DFT results

r2SCAN gives NdPd4Sb12 (space group Im-3) a density of 7.71 g/cm3, a ΔE vs. competing phases of 105 meV per atom and a density of states at the Fermi level of 0.60 per eV per atom.
r2SCAN predicts that HgMo3Te3 (space group P63/m) has a density of 7.32 g/cm3, a ΔE vs. competing phases of 14 meV per atom and an atomization energy per atom of 3.66 eV/atom.
r2SCAN gives Sm6Mo5Te28 (space group Cm) a density of 6.93 g/cm3, a ΔE vs. competing phases of 6 meV per atom and a density of states at the Fermi level of 0.12 per eV per atom.
r2SCAN+rVV10 gives Nb2NS2 (space group P6_3/mmc) a density of 5.61 g/cm3, a ΔE vs. competing phases of 129 meV per atom, an atomization energy per atom of 6.10 eV/atom and a density of states at the Fermi level of 0.41 per eV per atom.
r2SCAN gives face-centered cubic Pb a density of 11.04 g/cm3, a ΔE vs. competing phases of -2 meV per atom, an atomization energy per atom of 2.82 eV/atom and a density of states at the Fermi level of 0.49 per eV per atom. As measured, Pb (Fm-3m) has a density of 11.342 g/cm³ (fcc, 293 K) and a cohesive energy of 2.03 eV per atom (298 K).
r2SCAN predicts that Li7Rh (space group P4/mmm) has a density of 1.91 g/cm3, a ΔE vs. competing phases of 36 meV per atom, an atomization energy per atom of 2.07 eV/atom and a density of states at the Fermi level of 0.30 per eV per atom.
r2SCAN+rVV10 predicts that NaSnP (space group P6_3mc) has a density of 3.80 g/cm3, a ΔE vs. competing phases of -40 meV per atom and an atomization energy per atom of 3.11 eV/atom.
PBE predicts that Gd2ZnMnO6 (space group P2_1/c) has a density of 7.64 g/cm3, a ΔE vs. competing phases of -1 meV per atom and an atomization energy per atom of 5.66 eV/atom.
r2SCAN gives CsHg2AlF6 (space group Pmmm) a density of 6.67 g/cm3, a ΔE vs. competing phases of 39 meV per atom and an atomization energy per atom of 3.74 eV/atom.
r2SCAN gives CeNiGe3 (space group Cmmm) a density of 7.37 g/cm3, a ΔE vs. competing phases of 19 meV per atom, an atomization energy per atom of 4.66 eV/atom and a density of states at the Fermi level of 0.53 per eV per atom.
r2SCAN+rVV10 gives TiFeSb (space group P4/nmm) (non-spin-polarized) a density of 7.67 g/cm3, an atomization energy per atom of 4.44 eV/atom and a density of states at the Fermi level of 0.854 per eV per atom.
r2SCAN+U predicts that CaVO3 (space group P4mm) has a density of 4.05 g/cm3. When CaVO3 (perovskite type, Pnma) is measured, the density is 4.291 g/cm³ (X-ray cell volume).
r2SCAN+U predicts that CuNiO(SO4) (space group C2/c) has a density of 4.47 g/cm3.
r2SCAN gives VNiAs (space group Pnma) a density of 7.72 g/cm3, a ΔE vs. competing phases of -22 meV per atom, an atomization energy per atom of 4.57 eV/atom and a density of states at the Fermi level of 0.41 per eV per atom.
rev-vdW-DF2 predicts that WSeS (space group P-3m1) has a density of 8.46 g/cm3 and a ΔE vs. competing phases of 10 meV per atom.
r2SCAN predicts that HfTaN3 (space group R-3) has a density of 11.07 g/cm3, a ΔE vs. competing phases of 43 meV per atom and an atomization energy per atom of 7.25 eV/atom.
PBEsol gives TlAuSe (space group Cmcm) a density of 9.53 g/cm3.
r2SCAN gives Li2MnO2 (space group Fdd2) a density of 3.32 g/cm3, a ΔE vs. competing phases of 48 meV per atom and an atomization energy per atom of 4.33 eV/atom.
r2SCAN predicts that Li2ICl (space group P-4m2) has a density of 2.80 g/cm3, a ΔE vs. competing phases of 32 meV per atom and an atomization energy per atom of 3.13 eV/atom.
r2SCAN predicts that Cr2Ni3B6 (space group Amm2) has a density of 6.56 g/cm3, a ΔE vs. competing phases of 37 meV per atom, an atomization energy per atom of 5.56 eV/atom and a density of states at the Fermi level of 0.36 per eV per atom.
r2SCAN predicts that LaAuGa (space group Imm2) has a density of 9.67 g/cm3, a ΔE vs. competing phases of -54 meV per atom, an atomization energy per atom of 4.30 eV/atom and a density of states at the Fermi level of 0.42 per eV per atom.
PBE gives Hf3N4 (space group R-3m) a density of 11.52 g/cm3, a ΔE vs. competing phases of 73 meV per atom and an atomization energy per atom of 7.27 eV/atom. In the lab, Hf3N4 (cubic (c-Hf3N4), I-43d) shows a density of 13.06 g/cm³.
r2SCAN predicts that MgS2 (space group Pbca) has a density of 2.55 g/cm3, a ΔE vs. competing phases of 26 meV per atom and an atomization energy per atom of 3.63 eV/atom.
r2SCAN predicts that Ba2H3PO4(HPO3)2 (space group P1) has a density of 3.31 g/cm3, a ΔE vs. competing phases of 25 meV per atom and an atomization energy per atom of 4.84 eV/atom.
r2SCAN predicts that Cs5Al4F17 (space group P4/mmm) has a density of 4.45 g/cm3 and an atomization energy per atom of 4.84 eV/atom.
r2SCAN gives LaTi2O4 (space group Cmcm) a density of 6.06 g/cm3, a ΔE vs. competing phases of 138 meV per atom and an atomization energy per atom of 6.70 eV/atom.
PBE gives löllingite (FeAs2) a density of 7.45 g/cm3, a ΔE vs. competing phases of -92 meV per atom and an atomization energy per atom of 3.88 eV/atom. In the lab, it shows a density of 7.48 g/cm³ (loellingite, 298 K).
r2SCAN predicts that FeRh3 (space group Pm-3m) has a density of 11.22 g/cm3 and a density of states at the Fermi level of 0.89 per eV per atom.
r2SCAN+U predicts that Li2VOF4 (space group Cmcm) has a density of 2.92 g/cm3 and a ΔE vs. competing phases of 27 meV per atom.
r2SCAN predicts that ZrNi2Zn3 (space group P6/mmm) has a density of 7.89 g/cm3, an atomization energy per atom of 3.52 eV/atom and a density of states at the Fermi level of 0.89 per eV per atom.
PBEsol gives AgCa2YSe4 (space group I4/mmm) a density of 5.08 g/cm3.
r2SCAN+rVV10 predicts that Tl3TaTe4 (space group I-43m) has a density of 7.61 g/cm3, a ΔE vs. competing phases of 14 meV per atom and an atomization energy per atom of 3.53 eV/atom.